compound	space group	system	method	specific surface energy [J m-2]
hexagonal As7Ho2Ni12(10-10)	P-6	spin polarisation off	DFT (r2SCAN)	1.08